{"compound": "substrate-free Hf0.5Zr0.5O2 film 12 cation layers thick, cut parallel to the (010) plane of the monoclinic P21/c crystal", "system": "Hf and Zr ordered on alternating planes, unpassivated", "method": "r2SCAN+rVV10", "remark": "not checked against measurements", "ECN of cation layer 1 from the higher-vacuum-level face": 5.2, "ECN of cation layer 2 from the higher-vacuum-level face": 6.5, "ECN of cation layer 3 from the higher-vacuum-level face": 6.6, "ECN of cation layer 4 from the higher-vacuum-level face": 6.8, "ECN of cation layer 5 from the higher-vacuum-level face": 6.7, "ECN of cation layer 6 from the higher-vacuum-level face": 6.7}
{"compound": "nonpolar o-phase (Pbcn) ZrO2 (100) film with 5 layers of metal ions and vacuum on both sides", "system": "orientation given in the axes of a 5.0 × 5.6 × 5.2 Å cell, both faces clean", "method": "r2SCAN+rVV10", "remark": "not checked against measurements; the Pbcn crystal isn't quite a minimum; it may have no barrier to the lower form; only metastable", "cation layer 1 effective coordination number (layers numbered from the surface, mean of top and bottom)": 4.7, "cation layer 2 effective coordination number (layers numbered from the surface, mean of top and bottom)": 6.2, "cation layer 3 effective coordination number (layers numbered from the surface, mean of top and bottom)": 5.9}
{"compound": "slab model of the tetragonal HfO2 (100) surface (P42/nmc, free-standing, 8 cation layers)", "system": "indexing cell 3.6 Å × 3.6 Å × 5.2 Å, NH3 uptake of 1 per 37 Å² per side", "method": "r2SCAN+rVV10", "remark": "not checked against measurements; it may have no barrier to the lower form; only metastable", "cation layer 1 effective coordination number (layers numbered from the surface, mean of top and bottom)": 5.9, "cation layer 2 effective coordination number (layers numbered from the surface, mean of top and bottom)": 6.9, "cation layer 3 effective coordination number (layers numbered from the surface, mean of top and bottom)": 6.4, "cation layer 4 effective coordination number (layers numbered from the surface, mean of top and bottom)": 6.6}